Calculated properties

r2SCAN meta-GGA predicts that an O atom (bonded to 4 In; 3.81 Å from the defect) at an O vacancy holding one H (charge -1; as H on metal; the missing O was bonded to 1 In and 2 Zn; nearest metals Zn at 1.9 Å, In at 2.4 Å, Zn at 2.8 Å, Ga at 3.2 Å and Ga at 3.4 Å) in amorphous InGaZnO4 of low density (5.24 g/cm³) (remark: such values missed their lab check; a learned potential made the glass; metals trap two of the electrons, and in HSE06 such forms are almost never as stable as charge +1; the sign means little, as η is near 1) has a quadrupole coupling C_Q of ¹⁷O of 2.46 MHz and a field-gradient asymmetry η of 0.97.